First-principles data

ωB97X-D3(BJ) run on gaseous EtSH⁻, doublet, in loosely held pieces, anion of: ethanethiol (remark: the ion is at best metastable) finished: zero-point energy = 1.809 eV